Calculated properties

compound, system, functional, remark, initial-state ΔBE(O 1s) vs. the O mean in the defect-free film [eV], change in the atom's initial-state O 1s binding energy on introducing the defect [eV]
a-InGaZnO4, "O atom (bonded to 2 In and 2 Zn; 3.33 Å from the defect) at an O vacancy (charge +2; the missing O was bonded to 1 In, 1 Ga and 1 Zn; nearest metals Zn at 2.0 Å, Ga at 2.3 Å, In at 2.5 Å, Ga at 3.1 Å and Ga at 3.3 Å)", r2SCAN, "not checked against measurements; a learned potential made the glass; without the cell's charged background, about 0.2 eV higher per unit of positive charge; with the core hole its sign may differ", 0.19, 0.48